Au(100)|MgO|NiO|MgO at −0.4% strain / VASP (PBE+U) / workfunction: 3.56 eV / ordering energy ΔE: 59.3 meV / interface separation work (W$_{sep}$): 0.392 J m-2
Ag(100)|ZnO|NiO at −1.2% strain / VASP (PBE+U) / workfunction: 3.99 eV / ordering energy ΔE: 47.7 meV / thin-film stress: -2.47 N/m / interface separation work (W$_{sep}$): 0.292 J m-2
Ag(100)|MgO|MnO at +1.5% strain / our DFT code (PBE) / workfunction: 3.16 eV / ordering energy ΔE: 0.193 meV / thin-film stress: 1.43 N/m / interface separation work (W$_{sep}$): 0.603 J m-2
Ag(100)|MgO|NiO at −1.4% strain / our DFT code (PBE) / workfunction: 4.31 eV / ordering energy ΔE: 115 meV / thin-film stress: -1.29 N/m / interface separation work (W$_{sep}$): 0.376 J m-2